Simulation summary

Within HSE06 + SOC, electrons in the conduction band of Bi₂Se₃ (P2₁/m) is found to have a highest power factor over relaxation time (with a coefficient of at least 100 microvolt per K, 300 K) of 7.2 ×10¹⁰ W/(m K² s).
CuPt₃O₈ (R3̄m) was studied in r2SCAN+rVV10 (remark: without LO-TO splitting), where its highest zone-center phonon equals 618 cm⁻¹.
InBS₂ (R3̄m) was studied in r2SCAN, where its static dielectric constant equals 25.9.
BaSn₂O₃ (C2) (calculated at 300 K) was studied in r2SCAN, where its frequency below which heat is carried (50%) equals 29 cm-1 and its frequency below which heat is carried (90%) equals 143 cm-1.